Calculated properties

Q: What does optB88-vdW give for the Pd-Zn-Pb compound Pd4ZnPb [P-6m2] (lattice fixed to that of Ni4ZnPb)?
A: The density of states within about 0.2 eV of the Fermi level is 0.320 states/eV per atom.